Computed values

ordered Ba₀.₅Ca₀.₅Mn₂Bi₂ [Pm, monoclinic]
functional: optB88-vdW
remark: not the ground state; doubtful: it includes the strain energy of another functional's geometry
ΔHf: -0.03 eV/atom

TaS₂ [R-3m, rhombohedral]
functional: rev-vdW-DF2
N(E) within ~0.4 eV of EF: 0.462 states/eV per atom

SrMgPdSi₂ [I-4m2, tetragonal]
functional: HSE06 hybrid DFT
calculated Eg: 0.00 eV

BeS [P42/mnm]
functional: HSE06 hybrid DFT
V/N: 14.9 A^3/atom

Pd₂Ag₇ [P-31m, trigonal]
functional: PET-OMat-S (machine-learned potential)
V/N: 17.1 A^3/atom

Co₂AlSi₂ [P-3m1, trigonal], cobalt-site molybdenum, dopant: Mo, 16.7%
functional: HSE06 hybrid DFT
N(E) within ~0.4 eV of EF: 0.324 states/eV per atom

Fe₃Al₂Si₃ [P-1, triclinic], iron-site sodium (8-fold site), 1 out of 18
functional: MGGAC
remark: doubtful
total magnetic moment per cell: 1 μB
maximum spin magnetic moment on a single atom: 1.306 μB

Zr3NbO [R-3m]
functional: DFT (PBEsol)
N(E) within ~0.4 eV of EF: 0.866 states/eV per atom

D019 Fe₃Ge [P6₃/mmc, hexagonal], germanium-site palladium, 1 out of 6
functional: r2SCAN meta-GGA
substitution energy: 0.54 eV

TiVN [P4/nmm]
functional: DFT (PBEsol)
V/N: 10.8 A^3/atom

Li2BaSiSTeSe2 [Cm]
functional: HSE12s
remark: doubtful: it includes the strain energy of another functional's geometry
energy relative to the composition-weighted average of Li₂BaSiSSe₃ and Li₂BaSiSTe₃ in their Cm forms: 6.641 meV atom⁻¹

ordered Mg₀.₄Cd₀.₆Te (100) surface [I-4m2, tetragonal], d_slab = 9.2 Å
functional: r2SCAN meta-GGA
ionisation energy: 5.78 eV